DFT results

BaLaMgRuO$_{6}$ (space group R3) | harmonic phonons (r²SCAN, with PBEsol+U's Born charges) | lowest optical phonon at Γ (negative if imaginary) by r2SCAN -70 cm⁻¹ | highest phonon at Γ without the LO shift by r2SCAN 733 cm⁻¹ | lowest phonon among the waves that double the cell (negative if imaginary) by r2SCAN 27 cm⁻¹ | most imaginary phonon (negative, or 0 if there is none) by r2SCAN -70 cm⁻¹ | top of the phonon spectrum by r2SCAN 736 cm⁻¹
CdGaPS (space group P3m1) | DD-RSH-CAM with spin-orbit coupling | calculated band gap 2.41 eV